- fluorite-type CrH2: GGA-PBEsol (remark: not the ground state) DOS within ~0.4 eV of E_F 0.635 states/eV per atom, spin polarisation of the electronic states near the Fermi level 18.59 %, highest spin moment of any atom 0.815 μB